Computed values

DD-r2SCANH run on Zn7S3Te4 in Imm2 finished: calculated energy gap = 1.74 eV
DD-r2SCANH run on AgAuPbO2 in C2/c finished: calculated energy gap = 1.90 eV
r2SCAN+D4 run on rock-salt BaO in Fm-3m, -1.2% biaxial strain in the (001) plane finished: calculated energy gap = 2.23 eV [lab value: unstrained BaO (Fm-3m): band gap 3.9 eV]
optB88-vdW run on Ti2IrNi3 in R-3m finished: calculated energy gap = 0.00 eV
WC run on Cu3SbTe2S2 in Cmm2 (remark: doubtful: it relaxed to a cell whose proportions differ from the given one's by over 8%) finished: calculated energy gap = 0.00 eV
DD-RSH-CAM run on Cs2NaScH6 in Fm-3m finished: calculated energy gap = 5.94 eV
LDA run on Mg2CdZn3Te6 in P3m1, +0.8% biaxial strain in the (0001) plane finished: calculated energy gap = 1.22 eV
PBEsol+DMFT run on γ′-Ni3Al in Pm-3m, +2% uniaxial strain along [001], other dimensions held finished: calculated energy gap = 0.00 eV [lab value: unstrained Ni3Al (Cu3Au type, Pm-3m): band gap 0 eV (a metal, no gap)]
OFR2 run on Ni2AuCu3 in P4/mmm finished: calculated energy gap = 0.00 eV
r2SCANh run on Al3NP2 in P-4m2, -1.5% uniaxial strain along [001] finished: calculated energy gap = 1.37 eV
HSE06 run on GaSi2HS in P3m1 finished: calculated energy gap = 1.97 eV
optB88-vdW run on MgPd2Al in Fm-3m finished: calculated energy gap = 0.00 eV
HSE06 run on BeMg3S4 in I-42m finished: calculated energy gap = 4.53 eV
WC run on Pt2Mo-type VNi2 in Immm finished: calculated energy gap = 0.00 eV
DD-RSH-CAM run on BeZn3Te4 in P-4m2 finished: calculated energy gap = 2.97 eV
EV93 run on pyrite-type MgF2, at 4 GPa finished: calculated energy gap = 8.20 eV [lab value: MgF2 (P42/mnm) at ambient pressure: band gap 12.0 eV]
optB88-vdW run on Y2RuFeZn in Imm2 finished: calculated energy gap = 0.00 eV
r2SCAN run on BaInSiF in P4/nmm finished: calculated energy gap = 0.00 eV
HSE06 run on rhombohedral perovskite LaCoO3 finished: calculated energy gap = 2.64 eV [lab value: band gap 0.8 eV (perovskite, approximate value)]
LAK run on BaSrNBr in R3m finished: calculated energy gap = 2.14 eV
GW (G0W0@r2SCAN) run on ordered In0.4Al0.6P in R3m, on the lattice of In2Al3As5 finished: calculated energy gap = 1.98 eV
r2SCAN+rVV10 run on ordered PbHgS1.5Se0.5 in R-3m finished: calculated energy gap = 0.00 eV
HSE06 run on ScZrNi4Ga2 in P-6m2 finished: calculated energy gap = 0.00 eV
SCAN run on ordered Sn0.2Si0.4Ge0.4 in Cm finished: calculated energy gap = 0.44 eV